Calculated properties

- epsilon′-iron monohydride, (11-20) face, 5.2 Å thin film: HSE06 hybrid DFT net magnetic moment 1.46 μB/atom
- PbSnO3 (C2/m), (100) surface, 6.3 Å film: HSE06 hybrid DFT electron affinity 3.66 eV
- InNZr₂ (R-3m), (11-20) face, 9.8 Å thin film: vdW-DF3-opt2 (remark: doubtful: it includes the strain energy of another functional's geometry) surface energy 1.81 J/m2
- TaWN2 (Cmc21), Sb substituting for Ta, 1 in 8: r2SCAN meta-GGA lattice constant a 5.813 Å, lattice constant b 5.838 Å, lattice constant c 5.048 Å, mean distance from the doped site to its 6 nearest neighbours 2.376 Å, change in volume per atom 2.300 %
- TiNbCo4Al2 (P-4m2), Zr substituting for Ti, 1 in 4: OFR2 (remark: doubtful: it includes the strain energy of another functional's geometry) substitution energy 0.50 eV
- Ca₄GeSeTe₄ (I4): DFT (PBEsol) hole mass (harmonic mean over directions) 0.683 m_e, energy of mixing from Ca4GeSe5 and Ca4GeTe5 in the I4 structure 12.73 meV/atom
- NiSc₃Zn₂ (C2/m), Pd atom occupying a Ni lattice site (Pd(Ni)), on 1 of 4 sublattice sites: DFT (PBEsol) substitution energy -0.81 eV
- Al₇P₄Sb₃ (R3): r2SCAN meta-GGA theoretical band gap 1.56 eV
- AlC₃HfTi₅ (R3m), Zr atom occupying a Hf lattice site (Zr(Hf)), on 1 of 4 sublattice sites: r2SCAN+SOC density of states within about 0.4 eV of the Fermi level 0.478 states/eV per atom
- SnTe5 (P2/m), (100) surface, 21.9 Å film: HSE06 hybrid DFT density of states within about 0.2 eV of the Fermi level 0.511 states/eV per atom
- Ag₃AuS₂ (C2/c), neutral interstitial O (Oᵢ), pure-element reservoirs, 24-atom supercell: LAK (remark: doubtful: it includes the strain energy of another functional's geometry) formation energy -0.13 eV
- Ir₃Mo (P6₃/mmc), (10-10) face, 14.2 Å thin film: DFT (PBEsol) density of states within about 0.2 eV of the Fermi level 0.759 states/eV per atom